1. Rb6ScS4 in P63mc: r2SCAN+rVV10 scandium 3d density of states at the Fermi energy per eV per scandium atom 0.11, sulfur 3p density of states at the Fermi energy per eV per sulfur atom 0.011
2. Sc6RuAs2 in P-62m: r2SCAN scandium 3d density of states at the Fermi energy per eV per scandium atom 0.84, ruthenium 4d density of states at the Fermi energy per eV per ruthenium atom 0.37, arsenic 4s density of states at the Fermi energy per eV per arsenic atom 0.007, arsenic 4p density of states at the Fermi energy per eV per arsenic atom 0.061